With rev-vdW-DF2, we obtain for an ordered monolayer of the silanetriol C10H7F17O3Si (O-H* + R-Si(OH)3 → O-Si(OH)2R* + H2O, R = 1H,1H,2H,2H-perfluorodecyl) on hydroxylated rutile SnO2(110), with 4.7 terminal OH and 4.7 bridging OH per nm² (2.33 molecules per nm², 1 per cell) (remark: this kind of calculation missed its lab check; sensitive to the slab's thickness; such tilts were far too large; the silanes aren't cross-linked) a chain tilt with respect to the substrate normal of 51 deg. With rev-vdW-DF2, we obtain for an ordered monolayer of the thiol C6H5F9S (R-SH → RS* + H*, R = 1H,1H,2H,2H-perfluorohexyl, H* on a surface anion) on bare anatase TiO$_{2}$(101) slab (2.58 molecules per nm², 1 per cell) (remark: this kind of calculation missed its lab check; such tilts were far too large; protons moved, so the layer isn't quite the equation's product) a chain tilt with respect to the substrate normal of 57 deg. With rev-vdW-DF2, we obtain for an ordered monolayer of the aminosilane C10H16F9NSi (O-H* + R-SiMe2(NMe2) → O-SiMe2R* + HNMe2, R = 1H,1H,2H,2H-perfluorohexyl) on 4H-SiC (0001) bearing a single OH on each uppermost Si atom (2.44 molecules per nm², 1 per cell) (remark: this kind of calculation missed its lab check; on the hexagonally stacked one of this polytype's two terraces; such tilts were far too large) a chain tilt with respect to the substrate normal of 36 deg. Calculations on an ordered monolayer of the amine C18H39N (R-NH2 → RNH2*, R = octadecyl) on bare β-Mo2N(001) (5.54 molecules per nm², 1 per cell) with rev-vdW-DF2 (remark: this kind of calculation missed its lab check; r2SCAN+rVV10's magnetism here may be an artefact; such tilts were far too large) yield a chain tilt with respect to the substrate normal of 22 deg. With rev-vdW-DF2, we obtain for an ordered monolayer of the alkyne C12H5F17 (R-C≡CH → RCC* + ½ H2, R = 1H,1H,2H,2H-perfluorodecyl) on bare (111)-oriented gold surface (2.75 molecules per nm², 1 per cell) (remark: this kind of calculation missed its lab check; such tilts were far too large; without the herringbone reconstruction) a chain tilt with respect to the substrate normal of 49 deg. Calculations on an ordered monolayer of the sulfonic acid C4H10O3S (R-SO3H → RSO3* + H*, R = butyl, H* on a surface anion) on bare tetragonal SrTiO3(001), SrO-ended (3.3 molecules per nm², 1 per cell) with rev-vdW-DF2 (remark: this kind of calculation missed its lab check; such tilts were far too large) yield a chain tilt with respect to the substrate normal of 75 deg. Calculations on an ordered monolayer of the amine C12H27N (R-NH2 → RNH2*, R = dodecyl) on clean Ta-terminated θ-TaN(0001) (4.48 molecules per nm², 1 per cell) with rev-vdW-DF2 (remark: this kind of calculation missed its lab check; such tilts were far too large) yield a chain tilt with respect to the substrate normal of 38 deg.